Simulation summary

According to vdW-DF-cx, AsTe4Ti in #8 has a crystallographic density Dx of 6.63 g/cm³, a decomposition energy ΔEd (compound minus competing phases) of 23 meV atom⁻¹ and a density of states at the Fermi level of 0.03 per eV per atom.
According to DFT-r2SCAN, O6ScY3 in #146 has a crystallographic density Dx of 4.92 g/cm³, a decomposition energy ΔEd (compound minus competing phases) of 61 meV atom⁻¹ and an energy of cohesion of 7.15 eV per atom.
According to DFT-r2SCAN, Cs8HfMo6O24 in #12 has an average volume per atom of 20.5 A^3/atom.
At the r²SCAN+rVV10 level, the (0001) face of Ga2Te4Zr in #160 shows a vacuum work function of 3.69 eV.
At the r²SCAN+D4 level, S6Sc2Ta in #12 shows a crystallographic density Dx of 4.12 g/cm³, a decomposition energy ΔEd (compound minus competing phases) of 194 meV atom⁻¹ and a density of states at the Fermi level of 0.32 per eV per atom.
At the DFT-r2SCAN level, AlLi7Nb2O10 in #2 shows an average volume per atom of 9.0 A^3/atom.
According to r²SCAN+rVV10, C4CeTh3 in #123 has a compression modulus of 138 GPa.
According to r²SCAN+rVV10, Cr2Li2O7 in #14 has a shear modulus μ of 30 GPa and a modulus of elasticity in tension of 74 GPa.
At the r²SCAN+rVV10 level, Bi3Cs2In in #160 shows an average volume per atom of 37.2 A^3/atom.
At the r²SCAN+rVV10 level, CdCl2FH3O in #164 shows a shear modulus μ of 10 GPa and a modulus of elasticity in tension of 27 GPa.
According to DFT-r2SCAN, BLaLiPd6 in #129 has a calculated VBM–CBM gap of 0.00 eV.
At the DFT-r2SCAN level, N10Zr9 in #194 shows a shear modulus μ of 131 GPa and a modulus of elasticity in tension of 331 GPa.
At the r²SCANh level, Bi2O3 in #114 shows a net magnetic moment μ of 0.00 Bohr magnetons per atom.
At the DFT-r2SCAN level, KS6Sc3Zr2 in #164 shows a crystallographic density Dx of 3.93 g/cm³, a decomposition energy ΔEd (compound minus competing phases) of 101 meV atom⁻¹, an energy of cohesion of 5.41 eV per atom and a density of states at the Fermi level of 0.40 per eV per atom.
According to DFT-r2SCAN, zircon-type O4VY has a r2SCAN electronic dielectric constant of 3.96.
At the DFT-r2SCAN level, the (10-10) face of Cu2Pd3Ti in #164 shows a surface energy σ of 1.79 J/m².
At the DFT-r2SCAN level, FLa4NSn2 in #31 shows an average volume per atom of 28.9 A^3/atom.
According to r²SCAN+rVV10, NaO4Ti5 in #160 has a compression modulus of 168 GPa.
At the DFT-r2SCAN level, gamma-CaO6P2 shows a crystallographic density Dx of 2.79 g/cm³, a decomposition energy ΔEd (compound minus competing phases) of -16 meV atom⁻¹ and an energy of cohesion of 5.60 eV per atom. Experiment gives CaO6P2 (phase not stated) a density of 2.82 g/cm³ (298 K).
According to DFT-r2SCAN, B20 GaPt has a shear modulus μ of 62 GPa and a modulus of elasticity in tension of 169 GPa.
According to DFT-r2SCAN, ScZr3N4 in Pm-3m (face: (3 1 1)) has an A({311})/A_total from the Wulff construction of 0.0 %.
At the DFT-r2SCAN level, Ta4HgTe2 in I4/mmm shows a crystallographic density Dx of 11.11 g/cm³, an energy of cohesion of 5.45 eV per atom and a density of states at the Fermi level of 0.69 per eV per atom.
According to r²SCAN, without spin-orbit coupling, over all directions, orthorhombic Bi2O5Si in #36 has an electron effective mass m* of 0.52 m0.
According to DFT-r2SCAN, AlC2GaTi2V2 in #187 has a compression modulus of 170 GPa.